Calculations on the aqueous cleavage of the Ta-O bond of TaO(OH)2-OTaO(OH)2 (a cluster model of Ta2O5) by acid hydrolysis with H3O⁺ (3 further explicit waters, etchant at 1 mol/L, hydrolysis) with ωB97M-V/C-PCM//B3LYP-D4 (remark: this method missed its lab check; includes the metal's uptake of water; the metal may hold too few waters; forms with a further bridge, which can be much lower, were left out) yield a relative Gibbs energy of the pre-reactive complex (25 °C, separated reactants as zero) of -112.1 kJ mol⁻¹, a Gibbs free energy of activation for Ta–O bond cleavage at 25 °C relative to the separated reactants of -9.9 kJ mol⁻¹ and a relative free energy of the product complex (PC) at 25 °C, with the sum of the isolated reactants set to zero of -1.7 kJ mol⁻¹.
Calculations on aqueous Si–N bond cleavage in Si(NH2)2F-N(SiH3)2 (Si3N4 cluster model) by H2O with the assistance of H3PO4 (3 extra explicit H2O, [etchant] = 1 M, associative pathway) with r2SCAN-D4/SMD//B3LYP-D4 (remark: this method missed its lab check) yield a relative Gibbs energy of the pre-reactive complex (25 °C, separated reactants as zero) of 17.0 kJ mol⁻¹, a free energy of the Si–O bond-forming transition state TS1 relative to the isolated reactants at 25 °C of 23.9 kJ mol⁻¹, a Gibbs free energy of the first intermediate (adduct) relative to the separated reactants at 25 °C of -2.2 kJ mol⁻¹, a Gibbs free energy change from the separated reactants to the second intermediate, an adduct, at 25 °C of -23.2 kJ mol⁻¹, a TS3 free energy referenced to the free reactants (H transfer, 25 °C) of -21.4 kJ mol⁻¹ and a Gibbs free energy of the third intermediate (adduct) relative to the separated reactants at 25 °C of -48.6 kJ mol⁻¹.
With r2SCAN-D4/SMD//B3LYP-D4, we obtain for the aqueous oxidation of the Si-Si bond of Si(OH)-Si across the dimer of a nine-atom cage cut from Si(100) and capped with H (a cluster model of silicon) by HO2⁻ (with 3 extra water molecules treated explicitly, 1 mol L⁻¹ etchant, oxidation via a multistep mechanism) (remark: this method missed its lab check) a relative Gibbs energy of the pre-reactive complex (25 °C, separated reactants as zero) of -26.4 kJ mol⁻¹, a free energy of the Si–O bond-forming transition state TS1 relative to the isolated reactants at 25 °C of 11.5 kJ mol⁻¹, a Gibbs energy of the addition intermediate at 25 °C measured from the isolated reactants of -12.3 kJ mol⁻¹, a ΔG(25 °C) for separated reactants → TS2 (Si–Si and O–O cleavage with Si–O formation and H transfer) of -18.4 kJ mol⁻¹ and a relative free energy of the product complex (PC) at 25 °C, with the sum of the isolated reactants set to zero of -508.6 kJ mol⁻¹.
Calculations on the splitting of the silicon–nitrogen bond of Si(OH)2-NH in the Si(OH)2NH(SiH2NH)3 ring, a molecular model of silicon nitride, through H3O⁺-mediated acid hydrolysis in water (3 extra explicit H2O, [etchant] = 1 M, associative pathway) with LC-ωPBE-D3(BJ)/SMD//B3LYP-D4 (remark: this method missed its lab check) yield a relative Gibbs energy of the pre-reactive complex (25 °C, separated reactants as zero) of 21.0 kJ mol⁻¹, a free energy of the Si–O bond-forming transition state TS1 relative to the isolated reactants at 25 °C of 41.9 kJ mol⁻¹, a Gibbs free energy of the first intermediate (adduct) relative to the separated reactants at 25 °C of 35.7 kJ mol⁻¹, a Gibbs free energy change from the separated reactants to the second intermediate, an adduct, at 25 °C of 39.5 kJ mol⁻¹ and a relative free energy of the product complex (PC) at 25 °C, with the sum of the isolated reactants set to zero of -26.8 kJ mol⁻¹.
Calculations on Si-C bond scission in SiF3-CH3 (low-k SiCOH cluster model) by aqueous F⁻ in the presence of NH4⁺ (3 extra explicit H2O, [preassociated etchant] = 1 M, associative mechanism) with ωB97M-V/SMD//B3LYP-D4 (remark: this method missed its lab check) yield a relative Gibbs energy of the pre-reactive complex (25 °C, separated reactants as zero) of 21.6 kJ mol⁻¹, a free energy of the Si–F bond-forming transition state TS1 relative to the isolated reactants at 25 °C of 26.5 kJ mol⁻¹, a Gibbs free energy of the first intermediate (adduct) relative to the separated reactants at 25 °C of -6.5 kJ mol⁻¹, a G(TS2) − ΣG(isolated reactants) for the Si–O bond-forming step at 25 °C of 23.0 kJ mol⁻¹, a Gibbs free energy change from the separated reactants to the second intermediate, an adduct, at 25 °C of 22.2 kJ mol⁻¹ and a Gibbs energy of the third transition state relative to the separated reactants (Si-C breaks and H transfer, 25 °C) of 121.2 kJ/mol.
With ωB97M-V/SMD//B3LYP-D4, we obtain for Ta–O bond cleavage in TaO(OH)2-OTaO(OH)2 (Ta2O5 cluster model) by HF2⁻ and NH4⁺ in aqueous solution (reactants plus 3 explicit H2O, preformed etchant complex conc. 1 M, incoming group attaches to the metal first) (remark: this method missed its lab check; includes the metal's uptake of water; the metal may hold too few waters; forms with a further bridge, which can be much lower, were left out) a relative Gibbs energy of the pre-reactive complex (25 °C, separated reactants as zero) of -45.0 kJ mol⁻¹, a free energy of the Ta–F bond-forming transition state TS1 relative to the isolated reactants at 25 °C of -40.3 kJ mol⁻¹, a ΔG for forming the first intermediate, with the bond unbroken and a new non-water ligand on the metal, from the separate reactants at 25 °C of -106.8 kJ mol⁻¹, a G(TS2) − ΣG(isolated reactants) for the Ta–F bond-forming step at 25 °C of -85.6 kJ mol⁻¹, a relative Gibbs energy ΔG of INT2 (bond uncleaved, incoming non-water group bound to the metal, 25 °C, separated reactants as zero) of -159.9 kJ mol⁻¹ and a Gibbs energy ΔG of transition state 3 (involving 3 hydrogen transfers) at 25 °C referenced to the reactants at infinite separation of -98.3 kJ mol⁻¹.
With PBE0-D3(BJ)/SMD//B3LYP-D4, we obtain for the aqueous cleavage of the B-O bond of B(OH)2-OSi(OH)3 (a cluster model of borosilicate glass) by H3PO4 with H3O⁺ (3 further explicit waters, etchant at 1 mol/L, its parts already together, associative path) (remark: this method missed its lab check) a relative Gibbs energy of the pre-reactive complex (25 °C, separated reactants as zero) of 6.7 kJ mol⁻¹, a free energy of the B–O bond-forming transition state TS1 relative to the isolated reactants at 25 °C of 42.8 kJ mol⁻¹, a Gibbs free energy of the first intermediate (adduct) relative to the separated reactants at 25 °C of 27.0 kJ mol⁻¹, a Gibbs free energy change from the separated reactants to the second intermediate, an adduct, at 25 °C of 50.0 kJ mol⁻¹ and a relative free energy of the product complex (PC) at 25 °C, with the sum of the isolated reactants set to zero of 25.7 kJ mol⁻¹.
Calculations on the aqueous oxidation of the Si-H bond of SiH(SiH3)2-H (a cluster model of silicon) by H2O2 with HF (extra explicit H2O: 3, etchant: 1 M and preassociated, oxidation: single-step) with DLPNO-CCSD(T)/CBS//B3LYP-D4 plus ωB97M-V/SMD solvation (remark: this method missed its lab check) yield a relative Gibbs energy of the pre-reactive complex (25 °C, separated reactants as zero) of 32.3 kJ mol⁻¹, a transition-state free energy at 25 °C referenced to infinitely separated reactants (Si–O and H–O bonds formed, Si–H and O–O bonds broken, 2 H transferred) of 147.7 kJ mol⁻¹ and a relative free energy of the product complex (PC) at 25 °C, with the sum of the isolated reactants set to zero of -394.4 kJ mol⁻¹.
With ωB97M-V/SMD//B3LYP-D4, we obtain for the Si–N bond-breaking reaction between OH⁻ and a cluster mimicking silicon nitride (Si(OH)3-NHSi(OH)3) under aqueous conditions (3 extra explicit H2O, [etchant] = 1 M, associative pathway) (remark: this method missed its lab check) a relative Gibbs energy of the pre-reactive complex (25 °C, separated reactants as zero) of -15.8 kJ mol⁻¹, a free energy of TS1 (Si–O formation with H transfer) relative to the isolated reactants at 25 °C of 28.4 kJ mol⁻¹, a Gibbs free energy of the first intermediate (adduct) relative to the separated reactants at 25 °C of 2.6 kJ mol⁻¹, a ΔG‡(TS2, H transfer) measured from the separated reactants at 25 °C of 31.6 kJ mol⁻¹, a Gibbs free energy change from the separated reactants to the second intermediate, an adduct, at 25 °C of -12.4 kJ mol⁻¹ and a ΔG(separated reactants → Si-N cleavage TS3) at 25 °C of -11.4 kJ mol⁻¹.
Calculations on the aqueous cleavage of the Sn-O bond of Sn(CH3)(OH)2-OSn(OH)2CH3 (a cluster model of a tin-oxo resist) by HF with H3O⁺ (reactants plus 3 explicit H2O, preformed etchant complex conc. 1 M, incoming group attaches to the metal first) with ωB97M-V/C-PCM//B3LYP-D4 (remark: this method missed its lab check; includes the metal's uptake of water; the metal may hold too few waters; forms with a further bridge, which can be much lower, were left out) yield a relative Gibbs energy of the pre-reactive complex (25 °C, separated reactants as zero) of -65.9 kJ mol⁻¹, a free energy of the Sn–F bond-forming transition state TS1 relative to the isolated reactants at 25 °C of -13.6 kJ mol⁻¹, a free energy at 25 °C of the intermediate with the bond unbroken and a new non-aqua ligand on the metal centre, relative to the isolated reactants of -88.1 kJ mol⁻¹, a ΔG(isolated reactants → transition state 2) for cleavage of the Sn–O bond at 25 °C of -46.8 kJ mol⁻¹ and a relative free energy of the product complex (PC) at 25 °C, with the sum of the isolated reactants set to zero of -55.5 kJ mol⁻¹.
Calculations on the Al–O bond-breaking reaction between OH⁻ and Al(OH)2(H2O)-OSi(OH)3 (aluminum silicate in the cluster approximation) under aqueous conditions (3 further explicit waters, etchant at 1 mol/L) with ωB97M-V/SMD//B3LYP-D4 (remark: this method missed its lab check; includes the metal's uptake of water; the metal may hold too few waters; forms with a further bridge, which can be much lower, were left out) yield a relative Gibbs energy of the pre-reactive complex (25 °C, separated reactants as zero) of -74.2 kJ mol⁻¹ and a relative free energy of the product complex (PC) at 25 °C, with the sum of the isolated reactants set to zero of -56.2 kJ mol⁻¹.
With LC-ωPBE-D3(BJ)/SMD//B3LYP-D4, we obtain for the Si–N bond-breaking reaction between OH⁻ and a cluster mimicking silicon nitride (Si(NHSiH3)F2-NHSiH3) under aqueous conditions (3 extra explicit H2O, [etchant] = 1 M, associative pathway) (remark: this method missed its lab check) a relative Gibbs energy of the pre-reactive complex (25 °C, separated reactants as zero) of 37.3 kJ mol⁻¹, a free energy of TS1 (Si–O formation with H transfer) relative to the isolated reactants at 25 °C of 52.1 kJ mol⁻¹, a Gibbs free energy of the first intermediate (adduct) relative to the separated reactants at 25 °C of -42.4 kJ mol⁻¹, a ΔG‡(TS2, H transfer) measured from the separated reactants at 25 °C of 7.0 kJ mol⁻¹, a Gibbs free energy change from the separated reactants to the second intermediate, an adduct, at 25 °C of 5.2 kJ mol⁻¹ and a relative free energy of the product complex (PC) at 25 °C, with the sum of the isolated reactants set to zero of -63.9 kJ mol⁻¹.
With ωB97M-V/C-PCM//B3LYP-D4, we obtain for the H3PO4-assisted Si-Ge hydrolysis step in aqueous etching of SiGe (modeled by the Si(GeH3)(OH)2-GeH3 cluster) (3 extra explicit H2O, [etchant] = 1 M, associative pathway) (remark: this method missed its lab check) a relative Gibbs energy of the pre-reactive complex (25 °C, separated reactants as zero) of 17.3 kJ mol⁻¹, a free energy of the Si–O bond-forming transition state TS1 relative to the isolated reactants at 25 °C of 80.5 kJ mol⁻¹, a Gibbs free energy of the first intermediate (adduct) relative to the separated reactants at 25 °C of 79.3 kJ mol⁻¹, a G_rel of transition state 2 (H transfer and Si–Ge bond rupture, 25 °C, zero at the isolated reactants) of 81.9 kJ mol⁻¹, a G(INT2) − G(separated reactants) at 25 °C (bond broken, new group on the center) of 65.5 kJ mol⁻¹ and a Gibbs energy ΔG of transition state 3 (involving 2 hydrogen transfers) at 25 °C referenced to the reactants at infinite separation of 74.5 kJ mol⁻¹.
With PBE0-D3(BJ)/SMD//B3LYP-D4, we obtain for the aqueous cleavage of the In-O bond of [In(OH)3-OSi(OH)3]⁻ (a cluster model of a silicate of In) by F⁻ (explicit solvation by 3 further H2O, 1 mol dm⁻³ etchant, mechanism in which the metal first coordinates the new ligand) (remark: this method missed its lab check; continuum solvation is poor at so high a charge; includes the metal's uptake of water; the metal may hold too few waters; forms with a further bridge, which can be much lower, were left out) a relative Gibbs energy of the pre-reactive complex (25 °C, separated reactants as zero) of 15.9 kJ mol⁻¹, a free energy of the In–F bond-forming transition state TS1 relative to the isolated reactants at 25 °C of 27.7 kJ mol⁻¹, a ΔG for forming the first intermediate, with the bond unbroken and a new non-water ligand on the metal, from the separate reactants at 25 °C of 11.0 kJ mol⁻¹, a ΔG(TS2, 2 H transfers) vs. separated reactants at 25 °C of 41.8 kJ mol⁻¹, a relative Gibbs energy ΔG of INT2 (bond uncleaved, incoming non-water group bound to the metal, 25 °C, separated reactants as zero) of 38.9 kJ mol⁻¹ and a ΔG(separated reactants → In-O cleavage TS3) at 25 °C of 41.9 kJ mol⁻¹.
Calculations on the aqueous cleavage of the Si-H bond of SiH(SiH3)2-H (a cluster model of silicon) by HF2⁻ (6 further explicit waters, etchant at 1 mol/L, associative path) with ωB97M-V/SMD//B3LYP-D4 (remark: this method missed its lab check) yield a relative Gibbs energy of the pre-reactive complex (25 °C, separated reactants as zero) of 32.3 kJ mol⁻¹, a free energy of the Si–F bond-forming transition state TS1 relative to the isolated reactants at 25 °C of 83.7 kJ mol⁻¹, a Gibbs energy of the addition intermediate at 25 °C measured from the isolated reactants of 71.7 kJ mol⁻¹, a Gibbs free energy of TS2 (Si–H bond cleavage with H transfer) relative to the separated reactants at 25 °C of 84.9 kJ mol⁻¹ and a relative free energy of the product complex (PC) at 25 °C, with the sum of the isolated reactants set to zero of -36.8 kJ mol⁻¹.
Calculations on the aqueous cleavage of the Hf-N bond of Hf(OH)3-NHHf(OH)3 (a cluster model of the oxidised surface of a nitride of Hf) by HF (3 further explicit waters, etchant at 1 mol/L, a path on which the metal first binds the new group) with PBE0-D3(BJ)/SMD//B3LYP-D4 (remark: this method missed its lab check; includes the metal's uptake of water; the metal may hold too few waters; forms with a further bridge, which can be much lower, were left out) yield a relative Gibbs energy of the pre-reactive complex (25 °C, separated reactants as zero) of -133.0 kJ mol⁻¹, a free energy of the Hf–F bond-forming transition state TS1 relative to the isolated reactants at 25 °C of -113.8 kJ mol⁻¹, a free energy at 25 °C of the intermediate with the bond unbroken and a new non-aqua ligand on the metal centre, relative to the isolated reactants of -167.1 kJ mol⁻¹ and a relative free energy of the product complex (PC) at 25 °C, with the sum of the isolated reactants set to zero of -222.7 kJ mol⁻¹.
Calculations on the aqueous cleavage of the Si-O bond of Si(CH3)-O at a corner of the cage Si4O6, whose other corners bear H (a cluster model of a low-k organosilicate) by water (helped by H3PO4) (microsolvated by 3 additional H2O, c(etchant) = 1 mol/L, direct path without an adduct) with LC-ωPBE-D3(BJ)/SMD//B3LYP-D4 (remark: this method missed its lab check) yield a relative Gibbs energy of the pre-reactive complex (25 °C, separated reactants as zero) of 22.1 kJ mol⁻¹, a Gibbs free energy of the transition state (Si–O formation, Si–O cleavage and 4 H transfers) relative to the separated reactants at 25 °C of 72.3 kJ mol⁻¹ and a relative free energy of the product complex (PC) at 25 °C, with the sum of the isolated reactants set to zero of -37.8 kJ mol⁻¹.
Calculations on the aqueous Si(GeH3)(OH)2-GeH3 + H3PO4 reaction (Si–Ge cleavage, SiGe cluster model) (3 extra explicit H2O, [etchant] = 1 M, associative pathway) with PBE0-D3(BJ)/SMD//B3LYP-D4 (remark: this method missed its lab check) yield a relative Gibbs energy of the pre-reactive complex (25 °C, separated reactants as zero) of 9.9 kJ mol⁻¹, a free energy of the Si–O bond-forming transition state TS1 relative to the isolated reactants at 25 °C of 65.8 kJ mol⁻¹, a Gibbs free energy of the first intermediate (adduct) relative to the separated reactants at 25 °C of 57.2 kJ mol⁻¹, a ΔG(isolated reactants → transition state 2) for cleavage of the Si–Ge bond at 25 °C of 74.7 kJ mol⁻¹, a G(INT2) − G(separated reactants) at 25 °C (bond broken, new group on the center) of 54.9 kJ mol⁻¹ and a relative free energy of the product complex (PC) at 25 °C, with the sum of the isolated reactants set to zero of -69.4 kJ mol⁻¹.
Calculations on the aqueous oxidation of the Ge-Si bond of GeH(GeH3)2-SiH3 (a cluster model of SiGe) by H2O2 (3 further explicit waters, etchant at 1 mol/L, multistep oxidation) with PBE0-D3(BJ)/SMD//B3LYP-D4 (remark: this method missed its lab check) yield a relative Gibbs energy of the pre-reactive complex (25 °C, separated reactants as zero) of 27.2 kJ mol⁻¹, a ΔG(separated reactants → TS1) for Si-O formation with 2 H transfers at 25 °C of 98.1 kJ mol⁻¹, an intermediate Gibbs free energy w.r.t. reactants at infinite separation (unbroken bond, 25 °C) of 93.1 kJ mol⁻¹, a Gibbs energy of the second transition state relative to the separated reactants (Ge-O forms, Ge-Si breaks, O-O breaks and 2 H transfers, 25 °C) of 114.6 kJ/mol and a relative free energy of the product complex (PC) at 25 °C, with the sum of the isolated reactants set to zero of -374.4 kJ mol⁻¹.
With LC-ωPBE-D3(BJ)/SMD//B3LYP-D4, we obtain for the aqueous cleavage of the Ge-Ge bond of Ge(OGeH3)3-GeH3 (a cluster model of germanium under its native oxide) by OH⁻ (3 further explicit waters, etchant at 1 mol/L, associative path) (remark: this method missed its lab check) a relative Gibbs energy of the pre-reactive complex (25 °C, separated reactants as zero) of 33.7 kJ mol⁻¹, a free energy of the Ge–O bond-forming transition state TS1 relative to the isolated reactants at 25 °C of 54.8 kJ mol⁻¹, a Gibbs free energy of the first intermediate (adduct) relative to the separated reactants at 25 °C of 26.6 kJ mol⁻¹, a relative Gibbs energy of TS2 (Ge-Ge cleavage, 25 °C, separated reactants = 0) of 92.6 kJ mol⁻¹, a G(INT2) − G(separated reactants) at 25 °C (bond broken, new group on the center) of 74.6 kJ mol⁻¹ and a TS3 free energy referenced to the free reactants (H transfer, 25 °C) of 85.1 kJ mol⁻¹.
Calculations on the aqueous cleavage of the Al-O bond of [AlF2(H2O)3-OH2]⁺ by water (microsolvated by 3 additional waters, water exchange in pure water) with r2SCAN-D4/SMD//B3LYP-D4 (remark: this method missed its lab check) yield a relative Gibbs energy of the pre-reactive complex (25 °C, separated reactants as zero) of -13.7 kJ mol⁻¹, a Gibbs free energy of activation for Al–O bond cleavage at 25 °C relative to the separated reactants of 20.0 kJ mol⁻¹ and a relative free energy of the product complex (PC) at 25 °C, with the sum of the isolated reactants set to zero of -12.0 kJ mol⁻¹.
Calculations on the aqueous cleavage of the Si-O bond of C8H24O4Si4 (SMILES C[Si]1(C)O[Si](C)(C)O[Si:1](C)(C)[O:2][Si](C)(C)O1, between its mapped atoms) by acid hydrolysis with H3O⁺ (3 extra explicit H2O, [etchant] = 1 M, associative pathway) with r2SCAN-D4/SMD//B3LYP-D4 (remark: this method missed its lab check; probably too high, as the hydronium must stay beside the bond) yield a relative Gibbs energy of the pre-reactive complex (25 °C, separated reactants as zero) of 20.7 kJ mol⁻¹, a Gibbs energy of the addition intermediate at 25 °C measured from the isolated reactants of 93.8 kJ mol⁻¹, a G_rel of transition state 2 (H transfer and Si–O bond rupture, 25 °C, zero at the isolated reactants) of 99.7 kJ mol⁻¹ and a relative free energy of the product complex (PC) at 25 °C, with the sum of the isolated reactants set to zero of 37.8 kJ mol⁻¹.
Calculations on neutral Si–Ge bond hydrolysis in SiH(GeH3)(OH)–GeH3 (SiGe cluster model) in water (extra explicit H2O: 3, medium: pure water, mechanism: direct with no adduct) with LC-ωPBE-D3(BJ)/SMD//B3LYP-D4 (remark: this method missed its lab check) yield a relative Gibbs energy of the pre-reactive complex (25 °C, separated reactants as zero) of 9.8 kJ mol⁻¹, a Gibbs free energy ΔG of transition state 1 (where Si–O forms, Si–Ge breaks and H is transferred) relative to the reactants at infinite separation at 25 °C of 98.1 kJ mol⁻¹, a Gibbs free energy of the intermediate (bond cleaved, new group on the central atom) relative to the separated reactants at 25 °C of 82.6 kJ mol⁻¹ and a relative free energy of the product complex (PC) at 25 °C, with the sum of the isolated reactants set to zero of -64.5 kJ mol⁻¹.
With ωB97M-V/SMD//B3LYP-D4, we obtain for Si–N bond cleavage by H3PO4 together with H3O⁺ in the silicon nitride cluster model Si(NH2)3-NH2 in aqueous solution (3 extra explicit H2O, [preassociated etchant] = 1 M, associative mechanism) (remark: this method missed its lab check) a relative Gibbs energy of the pre-reactive complex (25 °C, separated reactants as zero) of -51.9 kJ mol⁻¹, a free energy of the Si–O bond-forming transition state TS1 relative to the isolated reactants at 25 °C of -40.3 kJ mol⁻¹, a Gibbs free energy of the first intermediate (adduct) relative to the separated reactants at 25 °C of -69.1 kJ mol⁻¹, a Gibbs free energy change from the separated reactants to the second intermediate, an adduct, at 25 °C of -57.5 kJ mol⁻¹, a ΔG(TS2, 4 H transfers) vs. separated reactants at 25 °C of -49.9 kJ mol⁻¹ and a Gibbs free energy of the third intermediate (adduct) relative to the separated reactants at 25 °C of -131.7 kJ mol⁻¹.